Computed values

Task: estimate the HLE17 result for orthorhombic lanthanum tantalate (+2.25% shear strain between [001] and [100]).
Answer: conduction-band effective mass 5.68 m0

Q: What does SCAN+rVV10 give for Na$_{3}$ReH$_{6}$ (sodium rhenium hydride) (Fm-3m, #225)?
A: The E$_{f}$ is -0.07 eV/atom.

Q: What does WC give for LaSH (P-6m2)?
A: The E$_{f}$ is -1.64 eV/atom.

Task: estimate the r²SCAN+rVV10 result for Y$_{4}$Hf$_{3}$Ti$_{3}$O$_{18}$ (yttrium hafnium titanium oxide) (Cm, #8) (remark: doubtful: it includes the strain energy of another functional's geometry).
Answer: E$_{f}$ -3.70 eV/atom

Task: estimate the LDA result for Ti3CoPd2Ge3 (Amm2).
Answer: density of electronic states g(E) within roughly 0.2 eV on either side of the Fermi level 0.836 states/eV per atom

Task: estimate the HSE06 result for Zr$_{2}$Pt$_{2}$GaBi intermetallic (I-42d, #122) (+2% biaxial strain in the (110) plane, other dimensions held).
Answer: conduction-band effective mass 0.71 m0

Task: estimate the MACE-MPA-0 (machine-learned potential) result for Cd$_{2}$HgS$_{3}$ (cadmium mercury sulfide) (Imm2, #44).
Answer: G$_{H}$ 14.74 GPa, E$_{Hill}$ 40.28 GPa, Voigt-Reuss-Hill Poisson ratio ν$_{VRH}$ 0.367, polycrystalline P-wave velocity 3.592 km s⁻¹, shear sound speed (polycrystalline) 1.647 km s⁻¹ and Debye temperature from elastic constants 185.2 K

Q: What does PET-MAD-S 1.6 (machine-learned potential) give for WTa$_{2}$Al$_{8}$ intermetallic (C2/m, #12)?
A: The wavenumber of the lowest-lying optical phonon at the Brillouin zone centre (negative if imaginary) is 101.5 1/cm.

Q: What does GGA-PBEsol give for CaZrSeO6 (P312)?
A: The static dielectric constant κ is 16.4.

Q: What does r²SCAN+rVV10 give for Zr$_{2}$Pt$_{2}$Te$_{3}$Se$_{5}$ (Pm, #6) (+0.8% uniaxial strain along [010])?
A: The lattice parameter along the a axis is 6.654 Å, the cell length b is 3.884 Å, the unit-cell edge length c is 11.94 Å, the mass density is 7.265 g/cm3, the average nearest-neighbor distance is 2.659 Å and the shortest Pt nearest-neighbour distance is 2.571 Å.

Task: estimate the MACE-MPA-0 (machine-learned potential) result for In$_{4}$Al$_{2}$NP$_{5}$ (Pm, #6).
Answer: volume 22.4 Å³/atom

Q: What does r²SCAN give for In3As2Sb (P-3m1) (-2.4% uniaxial strain along [0001])?
A: The mean ε$_{trans}$ is 0.849 %.